Calculated properties

- tetragonal Pt2NiCu9 (space group No. 123): PBE (remark: doubtful) electronic density of states near the Fermi level (within about 0.4 eV) 0.457 states/eV per atom